Simulation summary

Calculations on trigonal SrCa2N2 (strontium calcium nitride) (#164) with r2SCAN + spin-orbit coupling yield a valence spin splitting of 0.00 meV, a valence spin splitting coefficient α of 0.00 eV Å, a conduction spin splitting of 0.00 meV and a conduction spin splitting coefficient α of 0.00 eV Å. Calculations on Cs2SnBr4Cl2 (C2/m) with r2SCAN + spin-orbit coupling yield a valence spin splitting of 0.00 meV, a valence spin splitting coefficient α of 0.00 eV Å, a conduction spin splitting of 0.00 meV and a conduction spin splitting coefficient α of 0.00 eV Å.